Formula	Symmetry	Functional	Remark	ΔH_mix relative to TaC (Fm-3m) and TaO (Fm-3m) [meV per atom]
tetragonal Ta2CO	P4/mmm, tetragonal	r²SCAN	doubtful: the cell and its end members may not have kept one structure	-56.51